{"compound": "silicon ditelluride", "space_group": "Ibam, #72", "system": "+0.75% (001) biaxial strain", "method": "r2SCANh", "calculated Eg [eV]": 0.97}
{"compound": "ordered K0.5Na0.5LiSe", "space_group": "P4mm, #99", "method": "r2SCAN0", "calculated Eg [eV]": 4.22}
{"compound": "SnCdSeTe", "space_group": "Pm, #6", "system": "at the lattice parameters of SnZnSeTe", "method": "HSE06", "remark": "doubtful", "calculated Eg [eV]": 0.33}
{"compound": "Hf2NiIr", "space_group": "Fm-3m, #225", "method": "r2SCAN", "calculated Eg [eV]": 0.00}
{"compound": "CaZnSn", "space_group": "P4/nmm", "method": "MS2", "calculated Eg [eV]": 0.00}
{"compound": "PdIn", "space_group": "Pm-3m, #221", "system": "-1% (111) biaxial strain", "method": "LDA", "calculated Eg [eV]": 0.00, "observed": "unstrained PdIn (B2, Pm-3m): band gap 0 eV (a metal, no gap)"}
{"compound": "cesium titanium(IV) iodide", "space_group": "Fm-3m, #225", "method": "HSE12", "calculated Eg [eV]": 2.30, "observed": "band gap 1.02 eV"}
{"compound": "ordered Sn0.4Ge0.6Se0.4Te0.2S0.4", "space_group": "Cm, #8", "method": "HSE06", "calculated Eg [eV]": 0.63}
{"compound": "ZrIrRhNi", "space_group": "Pmmm, #47", "method": "mBEEF", "calculated Eg [eV]": 0.00}
{"compound": "ordered Cd0.75Hg0.25S0.5Se0.5", "space_group": "R3m, #160", "method": "r2SCAN", "calculated Eg [eV]": 0.50}
{"compound": "SnMoS4", "space_group": "Cm, #8", "system": "+4.5% (100) biaxial strain", "method": "LDA", "calculated Eg [eV]": 0.00}
{"compound": "ordered Ti0.25Zr0.75S0.25Se1.75", "space_group": "P3m1, #156", "system": "+1% (0001) biaxial strain", "method": "HSE06+D3", "calculated Eg [eV]": 0.83}